{"formula": "PdPtSn2S8", "sg": "P-1", "case": "+2.4% biaxial strain in the (100) plane", "xc": "PET-MAD-S 1.6+D3(BJ) (machine-learned potential)", "softest optical mode frequency at q = 0 (negative if unstable) [cm⁻¹]": 78.72}
{"formula": "Zn4BeSSe4", "sg": "R3m", "xc": "DFT-PBEsol", "remark": "without LO-TO splitting", "ω_max(Γ) [cm⁻¹]": 526}
{"formula": "AlTe", "sg": "I4/mcm", "xc": "DFT (LDA)", "highest Γ-point phonon frequency of the simulation cell [cm⁻¹]": 336.1}
{"formula": "ZrPtPd2", "sg": "P4/mmm", "xc": "DFT (LDA)", "volume [A^3/atom]": 15.3}